Simulation summary

According to harmonic transition-state theory on RPBE//rev-vdW-DF2, the reaction Ru(C2H5)(CO)* → Ru(C2H5)* + CO* on Ru(10-11) has a lg(k_fwd/s⁻¹) at 200 °C of 13.0, a lg(k_fwd/s⁻¹) at 300 °C of 13.1, a lg(k_fwd/s⁻¹) at 400 °C of 13.1 and a log10 of the reverse reaction rate per site in s⁻¹ at unit coverages and 300 °C of 7.6.
At the harmonic transition-state theory on r²SCAN+rVV10//rev-vdW-DF2 level, the reaction Ir(CO)* → Ir* + CO* on Ir(111) (remark: the same calculation in rev-vdW-DF2 missed its lab check on barriers) shows a lg(k_fwd/s⁻¹) at 200 °C of 7.6, a lg(k_fwd/s⁻¹) at 300 °C of 8.5, a lg(k_fwd/s⁻¹) at 400 °C of 9.0 and a log10 of the reverse reaction rate per site in s⁻¹ at unit coverages and 300 °C of 9.5.
According to harmonic transition-state theory on r²SCAN+rVV10//rev-vdW-DF2, the reaction Mo(acac)2* + O* → Mo(acac)* + CH3C(O)2CHC(CH3)O* on Mo(321) (acac: acetylacetonate) (remark: the same calculation in rev-vdW-DF2 missed its lab check on barriers; a much lower path may exist; only an estimate, as no saddle converged) has a log10(kf/s⁻¹) at 200 °C, per site at unit coverages of -12.6, a log10(kf/s⁻¹) at 300 °C, per site at unit coverages of -7.9, a log10(kf/s⁻¹) at 400 °C, per site at unit coverages of -4.6 and a log10 of the reverse reaction rate per site in s⁻¹ at unit coverages and 300 °C of -3.7.
According to harmonic transition-state theory on rev-vdW-DF2, the reaction CH3O* → CH3* + O* on Al-terminated RuAl(100) (remark: this method missed its lab check on barriers) has a lg(k_fwd/s⁻¹) at 200 °C of -3.5, a lg(k_fwd/s⁻¹) at 300 °C of -0.3, a lg(k_fwd/s⁻¹) at 400 °C of 1.8 and a log10 of the reverse reaction rate per site in s⁻¹ at unit coverages and 300 °C of -7.7.
At the harmonic transition-state theory on RPBE//rev-vdW-DF2 level, the reaction RhCp(CO)2* → RhCp(CO)* + CO* on Rh(111) precovered with 3.8 NH per nm² (1.57 nm² cell) (remark: may be too fast, as any rise to the separated fragments isn't counted) shows a lg(k_fwd/s⁻¹) at 200 °C of 10.2, a lg(k_fwd/s⁻¹) at 300 °C of 10.6, a lg(k_fwd/s⁻¹) at 400 °C of 11.0 and a log10 γ (reaction probability per gas-phase collision with the surface, no blocking by the layer, 300 °C) of -0.2.
According to harmonic transition-state theory on r²SCAN+rVV10//rev-vdW-DF2, the elementary step Mo(CO)5* + * → Mo(CO)4* + CO* on tetragonal MoSi2(112) with Si termination (remark: the same calculation in rev-vdW-DF2 missed its lab check on barriers) has a lg(k_fwd/s⁻¹) at 200 °C of 7.5, a lg(k_fwd/s⁻¹) at 300 °C of 8.3, a lg(k_fwd/s⁻¹) at 400 °C of 8.8 and a log10 of the reverse reaction rate per site in s⁻¹ at unit coverages and 300 °C of 6.2.
At the harmonic transition-state theory on r²SCAN+rVV10//rev-vdW-DF2 level, MoNF3* dissociation to MoF3* and N* on β-Mo2N(001) (Mo/N termination) (remark: the same calculation in rev-vdW-DF2 missed its lab check on barriers) shows a lg(k_fwd/s⁻¹) at 200 °C of -8.2, a lg(k_fwd/s⁻¹) at 300 °C of -4.4, a lg(k_fwd/s⁻¹) at 400 °C of -1.6 and a log10 of the reverse reaction rate per site in s⁻¹ at unit coverages and 300 °C of 0.4.